Task: estimate the HSE06 + Boltzmann transport with a constant mean free path result for tetragonal Zr4CuP in P4/mcc (structure optimized with r2SCAN) (remark: the same calculation in r2SCAN missed its lab check).
Answer: normal Hall coefficient at 295 K (low field along a, negative for n-type conduction) 2.38 ×10⁻¹⁰ m³/C, low-field ordinary Hall coefficient RH at 295 K for B ∥ c 0.046 ×10⁻¹⁰ m³/C and ordinary Hall coefficient R0 in the weak-field limit at 295 K, averaged over directions (negative for electron-like carriers) 1.60 ×10⁻¹⁰ m³/C

Task: estimate the r2SCAN + Boltzmann transport with a constant relaxation time result for WAs2 in C2/m (r2SCAN structure, axes b < c < a) (remark: this method missed its lab check on Hall coefficients for a constant mean free path; a component's sign depends on the scattering that is assumed; so anisotropic that a polycrystal's value can lie far from the mean).
Answer: ordinary Hall coefficient R0 in the weak-field limit at 295 K, averaged over directions (negative for electron-like carriers) -1.41 ×10⁻¹⁰ m³/C

Q: What does PBEsol + Boltzmann transport with a constant relaxation time give for AgSbTe2 in P4/mmm (r2SCAN structure) (remark: the same calculation in r2SCAN missed its lab check on Hall coefficients for a constant mean free path; without dispersion, so weakly bound layers or chains may lie too far apart; the lattice has imaginary phonons at 295 K in one or more functionals; the mean Hall coefficient's sign depends on the scattering that is assumed; may not be converged)?
A: The normal Hall coefficient at 295 K (low field along a, negative for n-type conduction) is -0.778 ×10⁻¹⁰ m³/C, the low-field ordinary Hall coefficient RH at 295 K for B ∥ c is -1.10 ×10⁻¹⁰ m³/C and the ordinary Hall coefficient R0 in the weak-field limit at 295 K, averaged over directions (negative for electron-like carriers) is -0.886 ×10⁻¹⁰ m³/C.

Task: estimate the HSE06 + Boltzmann transport with a constant mean free path result for orthorhombic LaZn2 in Imma (DFT-r2SCAN optimised structure, a0 < c0 < b0) (remark: the same calculation in r2SCAN missed its lab check).
Answer: normal Hall coefficient at 295 K (low field along a, negative for n-type conduction) -0.546 ×10⁻¹⁰ m³/C, low-field ordinary Hall constant at 295 K for a field applied along the b direction (positive if hole-like) -2.39 ×10⁻¹⁰ m³/C, low-field ordinary Hall coefficient RH at 295 K for B ∥ c 4.78 ×10⁻¹⁰ m³/C and ordinary Hall coefficient R0 in the weak-field limit at 295 K, averaged over directions (negative for electron-like carriers) 0.614 ×10⁻¹⁰ m³/C

Q: What does r2SCAN + Boltzmann transport with a constant relaxation time give for hexagonal BaMo3Se3 in P6_3/m (structure optimized with r2SCAN) (remark: this method missed its lab check on Hall coefficients for a constant mean free path; the mean Hall coefficient's sign depends on the scattering that is assumed; may not be converged; so anisotropic that a polycrystal's value can lie far from the mean)?
A: The normal Hall coefficient at 295 K (low field along a, negative for n-type conduction) is -2.18 ×10⁻¹⁰ m³/C, the low-field ordinary Hall coefficient RH at 295 K for B ∥ c is 49.0 ×10⁻¹⁰ m³/C and the ordinary Hall coefficient R0 in the weak-field limit at 295 K, averaged over directions (negative for electron-like carriers) is 14.9 ×10⁻¹⁰ m³/C.

Q: What does r2SCAN + Boltzmann transport with a constant mean free path give for LuRu in Pm-3m (r2SCAN structure) (remark: this method missed its lab check)?
A: The low-field Hall coefficient R0 at T = 295 K is 1.08 ×10⁻¹⁰ m³/C.

Q: What does LAK + Boltzmann transport with a constant relaxation time give for monoclinic Ni3ZnB2 in C2/m (crystal structure from r²SCAN, cell edges b, c, a in order of increasing length) (remark: the same calculation in r2SCAN missed its lab check on Hall coefficients for a constant mean free path)?
A: The ordinary Hall coefficient R0 in the weak-field limit at 295 K, averaged over directions (negative for electron-like carriers) is 0.952 ×10⁻¹⁰ m³/C.

Task: estimate the LAK + Boltzmann transport with a constant mean free path result for orthorhombic Y2Ni2Sn in Immm (r²SCAN geometry, a < b < c setting) (remark: the same calculation in r2SCAN missed its lab check; a component's sign depends on the scattering that is assumed).
Answer: normal Hall coefficient at 295 K (low field along a, negative for n-type conduction) -2.08 ×10⁻¹⁰ m³/C, low-field ordinary Hall constant at 295 K for a field applied along the b direction (positive if hole-like) -2.47 ×10⁻¹⁰ m³/C, low-field ordinary Hall coefficient RH at 295 K for B ∥ c 1.07 ×10⁻¹⁰ m³/C and ordinary Hall coefficient R0 in the weak-field limit at 295 K, averaged over directions (negative for electron-like carriers) -1.16 ×10⁻¹⁰ m³/C

Task: estimate the HSE06 + Boltzmann transport with a constant relaxation time result for Ba3Ge2N2 in P21/m (r2SCAN structure, axes b < a < c) (remark: the same calculation in r2SCAN missed its lab check on Hall coefficients for a constant mean free path; without dispersion, so weakly bound layers or chains may lie too far apart; a component's sign depends on the scattering that is assumed; so anisotropic that a polycrystal's value can lie far from the mean; numerically unsure, as it hardly conducts in one direction).
Answer: ordinary Hall coefficient R0 in the weak-field limit at 295 K, averaged over directions (negative for electron-like carriers) -7.62 ×10⁻¹⁰ m³/C

Q: What does LAK + Boltzmann transport with a constant relaxation time give for trigonal Li5In4 in P-3m1 (structure optimized with r2SCAN) (remark: the same calculation in r2SCAN missed its lab check on Hall coefficients for a constant mean free path)?
A: The normal Hall coefficient at 295 K (low field along a, negative for n-type conduction) is 4.53 ×10⁻¹⁰ m³/C, the low-field ordinary Hall coefficient RH at 295 K for B ∥ c is 7.89 ×10⁻¹⁰ m³/C and the ordinary Hall coefficient R0 in the weak-field limit at 295 K, averaged over directions (negative for electron-like carriers) is 5.65 ×10⁻¹⁰ m³/C.

Q: What does r2SCAN+SOC + Boltzmann transport with a constant relaxation time give for tetragonal Lu2CoGa8 in P4/mmm (structure optimized with r2SCAN) (remark: the same calculation in r2SCAN missed its lab check on Hall coefficients for a constant mean free path; so anisotropic that a polycrystal's value can lie far from the mean)?
A: The normal Hall coefficient at 295 K (low field along a, negative for n-type conduction) is -0.840 ×10⁻¹⁰ m³/C, the low-field ordinary Hall coefficient RH at 295 K for B ∥ c is -3.50 ×10⁻¹⁰ m³/C and the ordinary Hall coefficient R0 in the weak-field limit at 295 K, averaged over directions (negative for electron-like carriers) is -1.73 ×10⁻¹⁰ m³/C.

Task: estimate the HSE06 + Boltzmann transport with a constant mean free path result for B2 MgHg (structure optimized with r2SCAN) (remark: the same calculation in r2SCAN missed its lab check; the mean Hall coefficient's sign depends on the scattering that is assumed).
Answer: low-field Hall coefficient R0 at T = 295 K -0.217 ×10⁻¹⁰ m³/C

Q: What does PBEsol + Boltzmann transport with a constant relaxation time give for D022 NbNi3 (structure optimized with r2SCAN) (remark: the same calculation in r2SCAN missed its lab check on Hall coefficients for a constant mean free path)?
A: The normal Hall coefficient at 295 K (low field along a, negative for n-type conduction) is 0.869 ×10⁻¹⁰ m³/C, the low-field ordinary Hall coefficient RH at 295 K for B ∥ c is 3.51 ×10⁻¹⁰ m³/C and the ordinary Hall coefficient R0 in the weak-field limit at 295 K, averaged over directions (negative for electron-like carriers) is 1.75 ×10⁻¹⁰ m³/C.

Task: estimate the PBEsol + Boltzmann transport with a constant relaxation time result for orthorhombic LuNiSi2 in Cmcm (DFT-r2SCAN optimised structure, a0 < c0 < b0) (remark: the same calculation in r2SCAN missed its lab check on Hall coefficients for a constant mean free path; a component's sign depends on the scattering that is assumed).
Answer: normal Hall coefficient at 295 K (low field along a, negative for n-type conduction) 2.92 ×10⁻¹⁰ m³/C, low-field ordinary Hall constant at 295 K for a field applied along the b direction (positive if hole-like) -0.461 ×10⁻¹⁰ m³/C, low-field ordinary Hall coefficient RH at 295 K for B ∥ c 1.81 ×10⁻¹⁰ m³/C and ordinary Hall coefficient R0 in the weak-field limit at 295 K, averaged over directions (negative for electron-like carriers) 1.43 ×10⁻¹⁰ m³/C

Q: What does LAK + Boltzmann transport with a constant relaxation time give for cubic rubidium hexabromoantimonate(IV) in Fm-3m (structure optimized with r2SCAN) (remark: the same calculation in r2SCAN missed its lab check on Hall coefficients for a constant mean free path; without dispersion, so weakly bound layers or chains may lie too far apart)?
A: The low-field Hall coefficient R0 at T = 295 K is -10.5 ×10⁻¹⁰ m³/C.

Q: What does r2SCAN+SOC + Boltzmann transport with a constant relaxation time give for hexagonal LuOs3B2 in P6/mmm (structure optimized with r2SCAN) (remark: the same calculation in r2SCAN missed its lab check on Hall coefficients for a constant mean free path; the mean Hall coefficient's sign depends on the scattering that is assumed)?
A: The normal Hall coefficient at 295 K (low field along a, negative for n-type conduction) is 1.91 ×10⁻¹⁰ m³/C, the low-field ordinary Hall coefficient RH at 295 K for B ∥ c is -0.956 ×10⁻¹⁰ m³/C and the ordinary Hall coefficient R0 in the weak-field limit at 295 K, averaged over directions (negative for electron-like carriers) is 0.952 ×10⁻¹⁰ m³/C.